ordered Ga0.2Al0.8P0.6As0.4 (space group Imm2), (001) in-plane biaxial strain of +2% / GGA-PBE / maximum first-shell bond length around phosphorus 2.423 angstrom / (001) out-of-plane strain -1.909 %
KYTiTaO6 (space group P4mm) / LAK / density of electronic states g(E) within roughly 0.2 eV on either side of the Fermi level 0.285 states/eV per atom